Computed values

Compound; Space group; Method; Remark; Energy of formation [eV/atom]
InGa3P3Sb; No. 156; HSE06; doubtful: it includes the strain energy of another functional's geometry; -0.33